When monoclinic Cu2SiS3 (space group Cc) is calculated with hybrid DFT (HSE06), the mean Si–neighbor distance (4 nearest neighbors) is 2.151 Å.